Computed values

- H4I2MgO2 (space group C2/m, No. 12), iodine-site sulfur (S_I), 1 in 6: r2SCAN substitution energy 2.1 eV
- O6TaTi2(001) surface (space group P4_2/mnm, No. 136), 4.5 Å film: r²SCAN+D3(BJ)-ATM valence band maximum below the vacuum level 4.2 eV
- Ba3O9PbTi2 (space group Amm2, No. 38): HISS computed largest gap near EF 2.203 eV, computed HOMO-LUMO energy gap ΔEHL 2.203 eV
- ordered Hf0.25Ti0.75S2 (space group R-3m, No. 166): r2SCAN B0 53 GPa
- AuH3Ti3 (space group Pm-3n, No. 223), gold-site antimony (Sb_Au), 1 in 4: SG4 substitution energy -0.2 eV
- In3Ir(110) surface (space group Pnma, No. 62), 8.3 Å film: PBEsol work function 4.2 eV
- Mo2Ta3 (space group I4/mmm, No. 139), neutral hydrogen at an interstitial site (H_i), 25-atom cell: HSE06 mean density of states in a window of roughly ±0.4 eV centred on EF 0.695 states/eV per atom
- Co3Ni4W (space group I4/mmm, No. 139), neutral hydrogen at an interstitial site (H_i), 32-atom cell, from the pure elements: PBEsol formation energy 0.0 eV
- IrRh(001) surface (space group Pmmn, No. 59), 10.8 Å film: LDA mean density of states in a window of roughly ±0.2 eV centred on EF 1.234 states/eV per atom
- BiK2S4Y (space group P2/m, No. 10), neutral vacant potassium site (Va_K) (site 2 of 2), 32-atom cell, from the pure elements: optB86b-vdW (remark: doubtful: it includes the strain energy of another functional's geometry) formation energy 3.5 eV
- Cu5Ru (space group Pm, No. 6): PBEsol volume per atom 12 A^3/atom
- Br2O2Pb4S (space group C2/m, No. 12): r²SCAN+rVV10 directionally averaged hole effective mass (harmonic mean) 1.257 m₀
- Hf2Zr2C3 (space group P-1): MACE-MPA-0 (machine-learned potential) B0 193 GPa
- Al4GeRh(110) surface (space group I4_1/amd, No. 141), 8.4 Å film: SCAN+rVV10 work function 4.4 eV
- O3W (space group Pbcm, No. 57): HSE06 length of lattice vector a 3.906 Å, lattice parameter b 7.660 Å, cell parameter along the c axis 7.422 Å
- CHf2N3Zr2 (space group R-3m, No. 166), neutral nitrogen antisite on the carbon site (N_C), 32-atom cell, from the pure elements: PET-OMAD-S (machine-learned potential) formation energy -1.8 eV